Formula	Space group	Functional	Result
pyrochlore Lu2V2O7	Fd-3m	r2SCAN+U	density 7.71 g/cm³; energy above competing phases 35 meV/atom
BaIrIn4	Pmma	r²SCAN	density 8.52 g/cm³; energy above competing phases 1 meV/atom; cohesive energy 3.61 eV/atom; states at Fermi level 0.29 per eV per atom
IrTeBr	R3m	r2SCAN+rVV10	density 8.60 g/cm³; energy above competing phases 38 meV/atom; cohesive energy 4.16 eV/atom
monoclinic Cs2In3Sb3Te	Cm	r2SCAN+rVV10	density 5.22 g/cm³; energy above competing phases 34 meV/atom; cohesive energy 2.80 eV/atom
MgMo2S4	P-1	r²SCAN	density 4.69 g/cm³; energy above competing phases 34 meV/atom; cohesive energy 4.61 eV/atom
orthorhombic K2GeV3O10	Pna2_1	r2SCAN+U	density 3.39 g/cm³; energy above competing phases 41 meV/atom
MnZr2Cl6	P-3m1	r2SCAN+U	density 3.63 g/cm³; energy above competing phases 24 meV/atom
tetragonal CaBe2Si2	I4/mmm	r²SCAN	density 2.52 g/cm³; cohesive energy 4.06 eV/atom; states at Fermi level 0.19 per eV per atom
L12 Pd3Sn	Pm-3m	r²SCAN	density 11.35 g/cm³; energy above competing phases -41 meV/atom; cohesive energy 4.39 eV/atom; states at Fermi level 0.21 per eV per atom
LiFeF6	R-3	r2SCAN+U	density 3.26 g/cm³; energy above competing phases -45 meV/atom
cubic Fe2IrSi	F-43m	r²SCAN	density 11.31 g/cm³; energy above competing phases 7 meV/atom; cohesive energy 5.65 eV/atom; states at Fermi level 0.41 per eV per atom
TaOsGe	F-43m	r²SCAN	density 13.63 g/cm³; cohesive energy 6.81 eV/atom; states at Fermi level 1.247 per eV per atom
triclinic CaNiO3	P-1	r2SCAN+U	density 4.39 g/cm³
CsCoCrCl6	F-43m	r²SCAN	density 3.31 g/cm³; energy above competing phases 180 meV/atom; cohesive energy 3.25 eV/atom
rhombohedral La2PtI2	R-3m	r2SCAN+rVV10	density 6.86 g/cm³; cohesive energy 4.99 eV/atom; states at Fermi level 0.22 per eV per atom
orthorhombic Lu2Sc2Co	Pbcm	PBEsol	density 7.55 g/cm³; states at Fermi level 1.57 per eV per atom